First-principles data

crystal & space group & case & theory & remark & formation energy [eV] \\
\hline
La₈P₃Se₅ & R3̄m, rhombohedral & neutral P-on-Se antisite defect (site 3 of 3), supercell size: 32 atoms, reference: pure elements & optB88-vdW & doubtful: it includes the strain energy of another functional's geometry & 1.0 \\
Zr₅AlSb₃ & P6₃/mcm, hexagonal & neutral Zr-on-Al antisite defect, supercell size: 36 atoms, reference: pure elements & r2SCAN+SOC & doubtful: it includes the strain energy of another functional's geometry & 2.6 \\
RbGeBr₂I & P2₁/m, monoclinic & neutral Rb vacancy, supercell size: 30 atoms, reference: pure elements & DFT (r2SCAN) & - & 4.6 \\
MnPt₃O₆ & Cmmm, orthorhombic & neutral interstitial O, supercell size: 30 atoms, reference: pure elements & DFT (r2SCAN) & not the ground state & 2.5 \\